First-principles data

compound  case  theory  remark  Hf 4f7/2 binding energy shift relative to the substrate peak [eV]
bare monoclinic-phase HfO₂ (001) substrate  surface Hf atom (bonded to 4 O, and to O of the adsorbate; 0.9 Å below the adsorbate-free surface's top heavy atom) beside reacted Si(OEt)4 (split into C6H15O3Si (on Hf and O) and C2H5O (on Hf)), areal coverage of 0.95 per square nanometer  PBEsol ΔSCF on r2SCAN+rVV10 geometries  its lab check passed, but had no case like this; the surface is metastable, as it has a lower form; other products may be lower; less sure for a transition metal in a compound  0.22